| Formula | Space group | Method | Remark | Density of states within about 0.4 eV of the Fermi level [states/eV per atom] |
|---|---|---|---|---|
| NbHf3O8 | P-4m2 | MS2 | doubtful: the average over energy may be far from the value at the Fermi level itself, and can even change the other way | 0.306 |